compound  case  functional  remark  greatest force pulling the Cl back [eV/Å]  rise of the Cl at the greatest force [Å]  angle of its flight from the normal (as the Cl comes clear) [degrees]  kinetic energy of its lateral motion (as the Cl comes clear) [eV]  kinetic energy of the slab (as the Cl comes clear) [eV]  largest displacement in the slab (as the Cl comes clear) [Å]
(110)-oriented aluminum with 1.1 × 10¹⁴ chlorine atoms/cm² added to its bare surface  recoil ejection of Cl from the surface, outward normal impulse on an outermost chlorine atom bound to 1 surface aluminum atom, recoil energy 4.867 eV, one trajectory in a 0.90 nm² simulation cell at 0 K  r2SCAN molecular dynamics  the fragment may still share charge with the slab where its flight was stopped  2.09  0.51  0  0.00  0.07  0.95